We ran r2SCAN+rVV10 on C12H14MgN4O10 (P-1) and found that its m_h* (18° from b) is 8.3 m0, its hole effective mass at 17° from the a axis is 15 m0 and its m_h* (11° from c*) is 40 m0.